First-principles data

Formula & Space group & Case & Functional & Remark & Result \\
\hline
amorphous InGaZnO4 of low density (4.75 g/cm³) & - & In atom (neighbours O at 2.08, 2.15, 2.18, 2.27 and 2.34 Å; H at 1.88 Å; nearest metal Ga at 2.97 Å; 1.88 Å from the defect) at interstitial H (charge -1; as H on metal; nearest metals In at 1.9 Å, In at 2.1 Å, In at 2.8 Å, In at 2.8 Å and Zn at 2.9 Å) & HSE06 ΔSCF on r2SCAN geometries & not checked against measurements; a learned potential made the glass; the structure isn't a minimum in HSE06; usually not the lowest form at this charge; without the cell's charged background, about 0.2 eV higher per unit of positive charge & E_B(In 3d) − ⟨E_B(In 3d, defect-free film)⟩ 0.02 eV \\
beta-Ga2O3 & C2/m & Cu atom occupying a Ga lattice site, charge +1, spin 3/2, on the Ga site with 6 O at a mean 2.00 Å, about Cs symmetry, nucleus: O with 2 Ga at 1.93 Å and 1 Cu at 2.03 Å, 2.03 Å from the atom with the most spin & r2SCAN on HSE06 geometries & - & ¹⁷O quadrupolar coupling constant C_Q -4.19 MHz; net spin within the atom's Voronoi cell 0.592 electrons \\
Ru(c-CCHCHCHCH)(C2H5)(CO)2 adsorbate on the (0001) facet of Ru & - & - & rev-vdW-DF2 & a ligand is bound by another atom than usual & maximum C-O bond length within the adsorbate 1.24 Å; d(Ru–O) in the adsorbate 2.33 Å \\
(101)-oriented α-cristobalite SiO2 with a single-silanol surface concentration of 4.9 × 10¹⁴ cm⁻² & - & surface O atom (bonded to Si, and to Sn of the adsorbate; 0.4 Å below the adsorbate-free surface's top heavy atom) beside the adsorbed product of the step Sn-O-H* + HfCl4 → Sn-O-HfCl3* + HCl (earlier: SnCl4 binds at O-H and loses Cl as HCl, then H2O replaces the grafted group's Cl with OH, releasing HCl (three times)), 0.61 nm⁻² coverage & r2SCAN on r2SCAN+rVV10 geometries & the product may have lower forms & Bader charge on O in the ground state -1.45 e; Bader charge on O in the core-hole state, including the charge of the hole -0.83 e \\
OH-terminated amorphous HfO2 (6.7 OH nm⁻²) & - & reaction HfCl4 → HfCl3* + Cl* at a full inhibitor layer of bis(dimethylamino)dimethylsilane (bound by SiMe2(NMe2)2 + H* → SiC4H12N* + C2H7N; 1.7 per nm²), less one molecule per cell,, surface cell area 1.19 nm², p = 10 Pa & transition-state theory on ωB97M-V//r2SCAN+rVV10 & not checked against measurements; one patch of a glass that a learned potential made; with estimated vibrations & log k (base 10, k in s⁻¹) for the surface reaction from the adsorbed state at 250 °C 9.5 \\
β-Si3N4(0001) slab carrying 6.0 OH and 6.0 NH surface groups per nm² & - & reaction O-[C4H12NSi]* + HfCl4 → O-HfCl3* + [C4H12NSi]Cl at a full inhibitor layer of bis(dimethylamino)dimethylsilane (bound by SiMe2(NMe2)2 + H* → SiC4H12N* + C2H7N; 2.0 per nm²), less one molecule per cell,, surface cell area 1.50 nm², p = 10 Pa & transition-state theory on optB88-vdW//r2SCAN+rVV10 & not checked against measurements; the slab has a lower form; with estimated vibrations & log k (base 10, k in s⁻¹) for the surface reaction from the adsorbed state at 250 °C -22.5 \\
gallium zinc oxide (amorphous, 1 Ga per 1 Zn) & - & Ga atom (with a share of the trapped electrons; neighbours O at 1.83, 1.87 and 1.96 Å; nearest metal Ga at 2.48 Å; 2.41 Å from the defect) at an O vacancy holding one H (charge -1; as H on metal; the missing O was bonded to 2 Ga and 1 Zn; nearest metals Ga at 1.9 Å, Zn at 1.9 Å, Ga at 2.4 Å, Zn at 3.2 Å and Ga at 3.3 Å) & DFT (r2SCAN) & not checked against measurements; a learned potential made the glass; metals trap two of the electrons, and in HSE06 such forms are almost never as stable as charge +1; without the cell's charged background, about 0.2 eV higher per unit of positive charge; with the core hole its sign may differ & Ga 1s BE shift (initial state only) vs. mean Ga BE of the defect-free film -0.29 eV; initial-state Ga 1s core-level shift (CLS) from the same atom's binding energy in the pristine structure -0.22 eV \\
pristine Mo(110) & - & hexafluoroacetylacetone (enol) adsorbed, lateral cell area: 1.12 nm² & transition-state theory on rev-vdW-DF2//r2SCAN+rVV10 & this method missed its lab check on desorption & Arrhenius activation energy for molecular desorption (250 °C) 3.12 eV; log10 of the rate constant for non-dissociative desorption in s⁻¹ at 150 °C -17.7; log10 of the rate constant for non-dissociative desorption in s⁻¹ at 250 °C -10.5; log10 of the rate constant for non-dissociative desorption in s⁻¹ at 350 °C -5.7; log10 of the rate constant for non-dissociative desorption in s⁻¹ at 450 °C -2.3 \\